Q: What does rev-vdW-DF2//r²SCAN+rVV10 give for SiMe3(NHSiMe3) adsorbed on bare α-quartz SiO2(0001), closed by siloxane bridges (molecular adsorption, coverage 0.70 nm⁻²) (remark: not checked against measurements)?
A: The adsorption energy (negative if bound) is -0.46 eV.

Task: estimate the ωB97X-D3(BJ) result for gaseous VCl2⁺ (triplet, cation of: vanadium dichloride).
Answer: Hirshfeld charge on the V atom 0.88 e, Hirshfeld charge on each Cl atom 0.06 e, Hirshfeld spin population on the V atom 2.11 and Hirshfeld spin population on each Cl atom -0.05